Calculations on tetragonal MgLaSn (space group I4/mmm) with SevenNet-l3i5 (machine-learned potential) yield an enthalpy of formation of -0.60 eV per atom.

With DFT (PBEsol), we obtain for Ti3Si4 (space group I4/mmm) an enthalpy of formation of -0.46 eV per atom.

Calculations on monoclinic ordered ZnAl0.5Ga0.5PO (space group Pc) with DFT (PBEsol) yield an enthalpy of formation of -0.96 eV per atom.

With MS-B86bl, we obtain for cubic LiNbRhGa (space group F-43m) an enthalpy of formation of -0.55 eV per atom.

Calculations on rhombohedral HgSiF6 (mercuric silicofluoride) (space group R-3) with r2SCAN+rVV10 yield an enthalpy of formation of -2.78 eV per atom.

With HSE06 hybrid DFT, we obtain for monoclinic La6Sb3Se2S (space group C2/m) an enthalpy of formation of -1.86 eV per atom.

With optPBE-vdW, we obtain for monoclinic SrCaMgTeO6 (space group Cm) an enthalpy of formation of -2.53 eV per atom.

Calculations on triclinic InPS3Se (space group P1) with PET-OMAD-S+D3(BJ) (machine-learned potential) yield an enthalpy of formation of -0.40 eV per atom.

Calculations on orthorhombic Ti2FeSn3 (space group Cmmm) with r2SCAN meta-GGA (remark: not the ground state; doubtful) yield an enthalpy of formation of -0.16 eV per atom.

Calculations on Mo7Ir (space group I4/mmm) with r2SCAN meta-GGA yield an enthalpy of formation of 0.05 eV per atom.

Calculations on trigonal KBiS2 (potassium bismuth disulfide) (space group P-3m1) with HSE06 hybrid DFT yield an enthalpy of formation of -0.78 eV per atom.

With MS-B86bl, we obtain for CsKSe (space group P4/nmm) an enthalpy of formation of -1.09 eV per atom.

Calculations on Y2Ag2Ga (space group Cmmm) with r2SCAN meta-GGA yield an enthalpy of formation of -0.41 eV per atom.

Calculations on PoAlGaO4 (space group I-4m2) with SCAN+rVV10 yield an enthalpy of formation of -1.89 eV per atom.

With r2SCAN+D3(BJ), we obtain for monoclinic Bi2InSbTe6 (space group Cm) an enthalpy of formation of -0.26 eV per atom.

With AM05, we obtain for orthorhombic YRhNi (space group Imma) (remark: doubtful: it includes the strain energy of another functional's geometry) an enthalpy of formation of -0.58 eV per atom.

With MS-PBEl, we obtain for monoclinic ordered YHf0.75Zr0.25Sb (space group C2/m) (remark: doubtful: it includes the strain energy of another functional's geometry) an enthalpy of formation of -0.82 eV per atom.

Calculations on orthorhombic HgCd2S2Se (space group Imm2) with MS-PBEl yield an enthalpy of formation of -0.43 eV per atom.

Calculations on tetragonal Pd2CuAl4 (space group P4/mmm) with MS2 (remark: doubtful: it includes the strain energy of another functional's geometry) yield an enthalpy of formation of -0.58 eV per atom.

Calculations on tetragonal NaBaSF (space group P4/nmm) with N12 yield an enthalpy of formation of -2.30 eV per atom.

Calculations on Hf2RuCu (space group Fm-3m) with optB88-vdW yield an enthalpy of formation of -0.45 eV per atom.

With optB86b-vdW, we obtain for NiPtPd8Bi2 (space group C2/m) an enthalpy of formation of -0.13 eV per atom.

Calculations on trigonal TiPtSSe3 (space group P3m1) with MS1 (remark: doubtful: it includes the strain energy of another functional's geometry) yield an enthalpy of formation of -0.82 eV per atom.

With DFT-LDA, we obtain for Ba2ZrFeO6 (space group Fm-3m) (remark: doubtful: it includes the strain energy of another functional's geometry) an enthalpy of formation of -2.92 eV per atom.

With HSE06 hybrid DFT, we obtain for Sc2InYN4 (space group Cmmm) (remark: doubtful: it includes the strain energy of another functional's geometry) an enthalpy of formation of -1.42 eV per atom.

Calculations on cubic Ba2VSbO6 (space group Fm-3m) with DFT (PBEsol) yield an enthalpy of formation of -2.37 eV per atom.

With DFT (PBEsol), we obtain for cubic BaSrIrNiO6 (space group F-43m) an enthalpy of formation of -1.69 eV per atom.

Calculations on orthorhombic TaVGe2Si2 (space group Amm2) with DFT (PBEsol) yield an enthalpy of formation of -0.33 eV per atom.

With optB88-vdW, we obtain for CsIrTe2 (space group P63/mmc) an enthalpy of formation of -0.48 eV per atom.

Calculations on tetragonal ordered MgTe0.5Se0.5 (space group P4/mmm) (1/1 superlattice) with MS-PBEl yield an enthalpy of formation of -1.01 eV per atom.

Calculations on orthorhombic ordered In0.5Ga0.5BAs2 (space group Amm2) with HSE06 hybrid DFT yield an enthalpy of formation of 0.04 eV per atom.

With optB88-vdW, we obtain for Sr2TiGaN (space group P4/mmm) (remark: doubtful: it includes the strain energy of another functional's geometry) an enthalpy of formation of -0.66 eV per atom.